Computed values

With HSE06 (partly with r2SCAN force constants) + T-matrix and Boltzmann transport, we obtain for a substitutional Fe dopant in diamond cubic silicon (charge state -1, 1 unpaired electron, free-carrier scattering neglected) (remark: the same calculation in r2SCAN missed its lab check on dopants that give free carriers; leaves out scattering by the defect's spin or reorientation; rough, as it's largely extrapolated to long waves; rough, as its electronic state depends on the k-points) a lattice part of the thermal conductivity at 300 K with 1 × 10²¹ defects per cm³ of 11.7 W/m-K.
Calculations on Mo substituting for Si in 3C-silicon carbide (neutral defect with 2 unpaired electrons, concentration 1 × 10²⁰ cm⁻³) with PBEsol (partly with r2SCAN force constants) + T-matrix and Boltzmann transport (remark: the same calculation in r2SCAN missed its lab check; leaves out scattering by the defect's spin or reorientation; may not be converged in the phonon mesh; from a small supercell, whose images affect the defect strongly) yield a lattice thermal conductivity (T = 300 K, boundary mean free path Λb = 20 nm) of 30.1 W/m-K, a lattice thermal conductivity (T = 300 K, boundary mean free path Λb = 100 nm) of 66.2 W/m-K and a lattice thermal conductivity (T = 300 K, boundary mean free path Λb = 1000 nm) of 106 W/m-K.
With PBEsol (partly with r2SCAN force constants) + T-matrix and Boltzmann transport, we obtain for Ge on Ga's site in zinc-blende GaP (F-43m) (charge +1, no free-carrier scattering, 1e20 defects/cm³) (remark: the same calculation in r2SCAN missed its lab check on dopants that give free carriers) a κ_lat at 300 K with the defects modeled as pure mass disorder of 96.6 W/m-K.
With PBEsol (partly with r2SCAN force constants) + T-matrix and Boltzmann transport, we obtain for Se substituting for P in zinc blende indium phosphide (charge state +1, free-carrier scattering neglected, defect concentration 1 × 10²⁰ cm⁻³) (remark: the same calculation in r2SCAN missed its lab check on dopants that give free carriers) a κ_lat at 300 K with the defects modeled as pure mass disorder of 38.0 W/m-K.